Within full matrix elements in PBEsol, on HSE06's bands, WSe$_{2}$ (#194) is found to have a μ$_{h}$ from full matrix elements of 660 cm² V⁻¹ s⁻¹. MoS2 (P63/mmc) was studied in full matrix elements in PBEsol, on HSE06's bands, where its μ$_{h}$ from full matrix elements equals 670 cm² V⁻¹ s⁻¹. Within full matrix elements in PBEsol, on HSE06's bands, SrZn$_{2}$O$_{3}$ (#71) is found to have a μ$_{h}$ from full matrix elements of 14 cm² V⁻¹ s⁻¹. TmTh2Pt2AgSn3 (P3m1) (carriers: holes) was studied in full matrix elements in PBEsol, on HSE06's bands, where its μ$_{h}$ from full matrix elements equals 400 cm² V⁻¹ s⁻¹. 3C-SiC (F-43m) was studied in full matrix elements in PBEsol, on HSE06's bands (remark: not converged), where its μ$_{h}$ from full matrix elements equals 170 cm² V⁻¹ s⁻¹. ScNiAs (F-43m) (carriers: holes) was studied in full matrix elements in PBEsol, on HSE06's bands, where its μ$_{h}$ from full matrix elements equals 670 cm² V⁻¹ s⁻¹. Within full matrix elements in PBEsol, on HSE06's bands, 1T-HfSe$_{2}$ (#164) (carriers: holes) is found to have a μ$_{h}$ from full matrix elements of 110 cm² V⁻¹ s⁻¹. Within full matrix elements in PBEsol, on HSE06's bands, sulvanite-type Cu$_{3}$TaSe$_{4}$ (carriers: holes) is found to have a μ$_{h}$ from full matrix elements of 160 cm² V⁻¹ s⁻¹.